First-principles data

revPBE gives the (10-10) surface of MoP (space group P63/mmc) (8.3 Å film) a DOS within ~0.2 eV of E_F of 0.644 states/eV per atom.
DFT-PBEsol predicts that Al substituting for Si in β-Y2Si2O7 (space group C2/m) (25% Al) has an a of 6.804 Å, a b lattice parameter of 9.094 Å, a unit-cell edge length c of 4.833 Å, an average bond length at the dopant site (4 nearest neighbors) of 1.763 Å and a relative change in volume per atom of 2.278 %.
DFT-PBE gives LiSbO₃ (lithium antimonate) (space group R-3) an ε_∞ (isotropic average) of 3.563, an orientationally averaged refractive index in the long-wavelength limit of 1.887 and an optical birefringence (extraordinary minus ordinary) of -0.215.
DFT-PBE predicts that SnGe₇Si₄ (space group Cm) has a calculated electronic gap between occupied and empty levels of 0.000 eV.
DFT (LDA) gives the (11-20) surface of Al4P2AsSb (space group R3m) (8.1 Å film) (remark: doubtful: it includes the strain energy of another functional's geometry) a surface energy γ of 0.80 J/m².
RPBE predicts that a (001)-oriented film of TiO₂ (titania) (thickness t ≈ 9 Å) has a conduction band minimum below the vacuum level of 3.85 eV.
hybrid DFT (HSE06) predicts that the neutral Mo_W defect in a sheet of MoWTe₄ (in-plane strain ε_xx = ε_yy = +0.8%, 36 atoms per cell) has a VBM depth below vacuum of 5.19 eV.
DFT (r2SCAN) gives the Sb_Se defect in Cd₃Se₂Te (space group Cmc2₁) (site fraction 1/12) an a of 13.33 Å, a b lattice parameter of 7.671 Å, a unit-cell edge length c of 7.322 Å, an average bond length at the dopant site (4 nearest neighbors) of 2.770 Å and a relative change in volume per atom of 1.039 %.
DFT-PBEsol predicts that TiVCN (space group R3m) has an a of 2.943 Å and a unit-cell edge length c of 14.49 Å.
DFT-PBEsol gives W substituting for Ta in CuTaS3 (space group Pnma) (1 in 8) a substitutional energy of 1.76 eV.
DFT-PBEsol predicts that the Au_Mn defect (site 2 of 2) in Mn₂SiS₄ olivine (site fraction 1/8) has a net μ_spin per cell of 33.99 Bohr magnetons and a maximum local spin moment of 4.292 Bohr magnetons.
PET-OMat-S (machine-learned potential) predicts that GaAlAsBi (space group R3m) has a compression modulus of 45 GPa.
PBE+D3(BJ) predicts that the I_Te defect (site 1 of 2) in Zn₂SeTe (space group P2) (site fraction 1/6) (remark: doubtful: it includes the strain energy of another functional's geometry) has a substitutional energy of 0.27 eV.
DFT (r2SCAN) gives the NiPtGe₂(010) surface (space group P2₁/c) (5.9 Å thick layer) (remark: doubtful: it includes the strain energy of another functional's geometry) a surface energy γ of 1.04 J/m².
PET-OMat-S (machine-learned potential) gives the (100) surface of RuCoSi2 (space group P21) (9.1 Å film) a surface energy γ of 2.40 J/m².
PET-OMAD-S (machine-learned potential) gives the SnGeN₂(010) surface (space group Ima2) (7.7 Å thick layer) a surface energy γ of 1.12 J/m².
DFT-PBEsol predicts that GaAlSc₂Mg₂O₈ (space group Pm) has a m_e* of 0.44 m₀.
DFT-PBE predicts that the Ta₂NbV₂C₅(010) surface (space group Immm) (6.6 Å thick layer) has a calculated bandgap of 0.00 eV.
DFT-PBE gives the cubic double perovskite MoCaBa₂O₆(110) surface (6.0 Å thick layer) a conduction band minimum below the vacuum level of 2.22 eV.
DFT-PBE gives a (100)-oriented film of MnP (manganese phosphide) (thickness t ≈ 8 Å) a DOS within ~0.2 eV of E_F of 0.798 states/eV per atom, a spin polarization P close to the Fermi level of -7.39 % and a maximum local spin moment of 2.219 Bohr magnetons.
DFT-PBEsol predicts that a (001) film of WGeSi (about 12 Å thick ({101} on the underlying tetragonal axes)) has a work function φ of 4.91 eV.
hybrid DFT (HSE06) gives the SnPbSSe(11-20) surface (space group R3m) (12.6 Å thick layer) a calculated E_g^dir of 1.841 eV.
PBE+D3(BJ) predicts that Sb₄S₃Te₃ (space group Cm) (remark: doubtful: the gap is so narrow that the bands may be inverted) has a hole effective mass (harmonic mean over directions) of 0.144 m₀.
As measured, MoTe2 (P63/mmc) has an ionisation energy of 4.9 eV ((0001) face, photoemission). DFT (LDA) gives a 2D slab of 3R-molybdenum ditelluride (1L) a VBM depth below vacuum of 4.40 eV.
SevenNet-l3i5 (machine-learned potential) gives the Bi₂In₂Ni₃(001) surface (space group C2/m) (15.6 Å thick layer) a surface energy γ of 0.54 J/m².
PET-OMat-S+D3(BJ) (machine-learned potential) gives a neutral In-on-Sb antisite in In3AlP3Sb (space group Amm2) (32-atom cell, from the pure elements) an E_form of 1.92 eV.
PET-OMat-S (machine-learned potential) gives SnZnAsP (space group Cc) a G_H of 33.35 GPa, a Young's modulus (Voigt–Reuss–Hill average) of 83.87 GPa, a Poisson's ratio (Hill) of 0.258, a longitudinal wave velocity of the polycrystalline aggregate of 4.578 km s⁻¹, a polycrystalline transverse sound velocity of 2.616 km s⁻¹ and a Debye temperature (elastic) of 297.2 K.
DFT (LDA) predicts that a 2D slab of Mo₂S₃Se (space group C2/m) (thickness of 2 layers) has a VBM depth below vacuum of 5.69 eV.
PBE+D3(BJ) predicts that a sheet of NbMoS3Se (space group Cm) (1 layer) has a cleavage energy of 0.59 J/m².
PET-OMAD-S (machine-learned potential) gives the neutral Vac_Se defect (next to 3 W) in MoWSe₂Te₂ (space group P3m1) (relative to the pure elements, supercell of 24 atoms) (remark: doubtful: it includes the strain energy of another functional's geometry) an E_form of 3.51 eV.
DFT-PBE gives the neutral Teᵢ defect in hexagonal manganese(II) telluride (calculated in a cell of 36 atoms) a maximum change in position of a host atom of 1.016 Å.
rev-vdW-DF2 predicts that a sheet of graphite (C) (space group P63/mmc) (4 layers) has a mean distance to the closest neighbouring atom of 1.423 Å, a thickness t measured between outermost atomic centres of 9.975 Å and a mean interlayer d-spacing of 3.325 Å.